Simulation summary

According to r2SCAN meta-GGA, V2MoRu (Fm-3m) has a spin polarisation of the current, negative for the minority spin of 0.00 %, a lowest plasma frequency of any direction of 3.91 eV, a highest plasma frequency of any direction of 3.91 eV, a resistivity times mean free path of 16.8 10⁻¹⁶ Ω m², a resistivity times mean free path, along the best axis of 16.8 10⁻¹⁶ Ω m² and a resistivity times mean free path, along the worst axis of 16.8 10⁻¹⁶ Ω m².

At the r2SCAN meta-GGA level, trigonal Ta3HfC2 (P3m1) shows a spin polarisation of the current, negative for the minority spin of 0.00 %, a lowest plasma frequency of any direction of 3.46 eV, a highest plasma frequency of any direction of 3.46 eV, a resistivity times mean free path of 15.0 10⁻¹⁶ Ω m², a resistivity times mean free path, along the best axis of 14.5 10⁻¹⁶ Ω m² and a resistivity times mean free path, along the worst axis of 15.3 10⁻¹⁶ Ω m².